First-principles data

[GGA-PBEsol] Mo2TiSiC4 in #156: heat of formation = 0.19 eV per atom
[SevenNet-l3i5 (machine-learned potential)] BaSrCa2S8 in #89: heat of formation = -1.36 eV per atom
[MACE-MPA-0+D3(BJ) (machine-learned potential)] Ba2BiSb3S8 in #8: heat of formation = -0.91 eV per atom
[SCAN] CaTaNO2 in #99: heat of formation = -2.61 eV per atom
[r2SCAN+D3(BJ)] CCl3F3Pb in #12: heat of formation = -1.20 eV per atom
[MACE-MPA-0 (machine-learned potential)] Li4CoSn2S7 in #5: heat of formation = -0.80 eV per atom
[RPA@PBEsol] FeCo2Pd in #156 (remark: doubtful: it includes the strain energy of another functional's geometry): heat of formation = 0.04 eV per atom
[rMS-RPBEl] FeCo2Cd in #123 (remark: doubtful: it includes the strain energy of another functional's geometry): heat of formation = 0.22 eV per atom
[LAK] TaAlF5 in #71 (remark: doubtful: it includes the strain energy of another functional's geometry): heat of formation = -2.80 eV per atom
[HSE] Ag2GeS2Te in #36: heat of formation = -0.24 eV per atom
[GGA-PBEsol] Tl4S5Te in #87: heat of formation = -0.18 eV per atom
[MACE-MPA-0 (machine-learned potential)] Au4Li4Ge in I4/mmm: heat of formation = -0.38 eV per atom
[PET-OMAD-S (machine-learned potential)] La5Y3Sb8 in R-3m: heat of formation = -1.12 eV per atom
[HSE] CsNa2Bi in Pmmn (remark: doubtful: it includes the strain energy of another functional's geometry): heat of formation = -0.45 eV per atom
[SevenNet-l3i5 (machine-learned potential)] InCdTiCl6 in #149: heat of formation = -1.30 eV per atom
[LDA] In3Ga2AsSb4 in #44 (remark: doubtful: it includes the strain energy of another functional's geometry): heat of formation = -0.10 eV per atom